DFT results

Crystal & Symmetry & Method & Result & experiment \\
\hline
Zr3AlC2 MAX phase & P63/mmc & PBEsol & ρ 5.75 g/cm3; total DOS at the Fermi energy 0.29 per eV per atom & density 5.77 g/cm³ (theoretical density from lattice parameters) \\
CoAsS & Pmn21, no. 31 & r2SCAN+rVV10 & ρ 6.31 g/cm3; E_hull (compound itself excluded from the hull) -80 meV per atom; crystal binding energy relative to isolated atoms 4.23 eV/atom & CoAsS (cobaltite, Pca21): density 6.33 g/cm³ (natural mineral) \\
rock-salt MnO & - & r2SCAN+U & ρ 5.38 g/cm3; E_hull (compound itself excluded from the hull) -104 meV per atom & density 5.44 g/cm³ (given as specific gravity) \\
Pd7TlH & F-43m, no. 216 & r2SCAN & ρ 12.33 g/cm3; crystal binding energy relative to isolated atoms 3.80 eV/atom; total DOS at the Fermi energy 0.895 per eV per atom & - \\
SmSc(BO3)2 & R-3 & r2SCAN & ρ 4.60 g/cm3; E_hull (compound itself excluded from the hull) 13 meV per atom & - \\
PrPtGeSi2 & Imm2, no. 44 & r2SCAN & ρ 8.24 g/cm3; E_hull (compound itself excluded from the hull) 86 meV per atom; total DOS at the Fermi energy 0.26 per eV per atom & - \\
BaSr6O2(O2)5 & C2/m, no. 12 & r2SCAN & ρ 4.88 g/cm3; E_hull (compound itself excluded from the hull) 33 meV per atom; crystal binding energy relative to isolated atoms 4.72 eV/atom & - \\
Cs3TaS4 & I-43m, no. 217 & r2SCAN+rVV10 & ρ 4.05 g/cm3; E_hull (compound itself excluded from the hull) 69 meV per atom; crystal binding energy relative to isolated atoms 4.33 eV/atom & - \\
L21 Fe2TiSi & - & r2SCAN & ρ 6.93 g/cm3; E_hull (compound itself excluded from the hull) -37 meV per atom; crystal binding energy relative to isolated atoms 5.20 eV/atom & - \\
Pr2Co2Si2I & I4/mmm & r2SCAN & ρ 6.24 g/cm3; E_hull (compound itself excluded from the hull) 42 meV per atom; total DOS at the Fermi energy 0.27 per eV per atom & - \\
CsPt5GaTe2 & P4/mmm, no. 123 & r2SCAN+rVV10 & ρ 12.07 g/cm3; crystal binding energy relative to isolated atoms 4.87 eV/atom; total DOS at the Fermi energy 0.576 per eV per atom & - \\
Ba2PdBi & Fm-3m, no. 225 & r2SCAN+rVV10 & ρ 7.17 g/cm3; E_hull (compound itself excluded from the hull) 252 meV per atom; crystal binding energy relative to isolated atoms 3.59 eV/atom; total DOS at the Fermi energy 0.29 per eV per atom & - \\